DFT results

Compound & Symmetry & Theory & Result \\
\hline
LiCd2GaS4 & I-42m & HSE03 & second-order elastic constant C13 44.27 GPa; second-order elastic constant C33 67.83 GPa; second-order elastic constant C44 31.14 GPa; Poisson's ratio (Voigt–Reuss–Hill average) 0.320; polycrystalline longitudinal sound velocity 4.487 km s⁻¹; S-wave velocity of the polycrystalline material 2.309 km s⁻¹ \\
tetragonal KBiF4 & I41/amd & HSE & second-order elastic constant C13 46.50 GPa; second-order elastic constant C33 122.2 GPa; second-order elastic constant C44 25.59 GPa; Poisson's ratio (Voigt–Reuss–Hill average) 0.323; polycrystalline longitudinal sound velocity 4.240 km s⁻¹; S-wave velocity of the polycrystalline material 2.170 km s⁻¹ \\
tetragonal Nb2Zn & I4/mmm & GGA-PBEsol & second-order elastic constant C13 115.6 GPa; second-order elastic constant C33 266.8 GPa; second-order elastic constant C44 73.09 GPa; isotropically averaged Drude plasma energy 4.009 eV; c-axis Drude plasma frequency 4.844 eV; directionally averaged resistivity–mean free path product 11.65 10⁻¹⁶ Ω m² \\
MoIr2Cu & P4/mmm & HSEsol & second-order elastic constant C13 228.0 GPa; second-order elastic constant C33 371.3 GPa; second-order elastic constant C44 175.5 GPa; Poisson's ratio (Voigt–Reuss–Hill average) 0.291; polycrystalline longitudinal sound velocity 5.404 km s⁻¹; S-wave velocity of the polycrystalline material 2.936 km s⁻¹ \\